alpha-Al2O3 in R-3c, interstitial Ta, charge +3 / r2SCAN (remark: such values missed their lab check, which had only other elements) / ΔEB(Al 2p) w.r.t. perfect bulk (initial-state approx., 1 atom, 1.3 Å from defect center) 1.60 eV / Al 2p ΔBE (initial state, defective minus perfect crystal, 3-atom average at 3.1 Å from the defect center) 1.17 eV / ΔEB(Al 2p) w.r.t. perfect bulk (initial-state approx., 1 atom, 3.6 Å from defect center) 1.25 eV / ΔEB(Al 2p) w.r.t. perfect bulk (initial-state approx., 1 atom, 3.7 Å from defect center) 0.08 eV